* F-modified Si(100) (13.5 F nm⁻² added to the bare p(2×2) buckled-dimer reconstruction), one impact of a neutral 25 eV Ar atom, incident along the normal, on a line that passes 1.99 Å from F 0.9 Å above the top and 1.23 Å from F 0.2 Å below the top, slab at 0 K: PBEsol on r2SCAN geometries (remark: not checked against measurements; one trajectory, not a mean) lasting energy change (of the relaxed slab and whatever left it, at rest, over the untouched slab and the free projectile) 3.67 eV
* rearranged form of amorphous SiO2 with F, one impact of a neutral 5 eV F atom, incident along the normal, aimed at a point 0.1 Å from the highest Si atom, on a line that passes 0.89 Å from F 0.8 Å above the top and 0.10 Å from Si 0.4 Å below the top, slab at 0 K: PBEsol on r2SCAN geometries (remark: not checked against measurements; one trajectory, not a mean; a learned potential made the glass) lasting energy change (of the relaxed slab holding the F and whatever left it, at rest, over the untouched slab and the free projectile) -1.33 eV